Formula	Space group	Case	Method	Absolute Seebeck coefficient S(T = 300 K) at doping level N = 1e+18 cm⁻³ [uV/K]	Absolute Seebeck coefficient S(T = 300 K) at doping level N = 1e+19 cm⁻³ [uV/K]	Absolute Seebeck coefficient S(T = 300 K) at doping level N = 1e+20 cm⁻³ [uV/K]	Absolute Seebeck coefficient S(T = 300 K) at doping level N = 1e+21 cm⁻³ [uV/K]
YSc3(BO3)4	R32	holes	HSE06 with spin–orbit coupling	670	472	281	124